First-principles data

- interstitial Ru in amorphous NbN, initial guess: largest voids, structure relaxed, mean across sites: RPBE on r2SCAN geometries (remark: the same calculation in r2SCAN missed its lab check; a learned potential made the glass; the glass settled further at some sites; single hops understate the barrier to diffusion) minimum migration energy for one hop 1.71 eV, saddle-point solution energy of the lowest-barrier hop vs. bulk Ru 2.34 eV
- interstitial Cu in amorphous Ni60Nb40, initial guess: largest voids, structure relaxed, mean across sites: r²SCAN (remark: this method missed its lab check; a learned potential made the glass; other atoms move most in some hops; single hops understate the barrier to diffusion) minimum migration energy for one hop 1.22 eV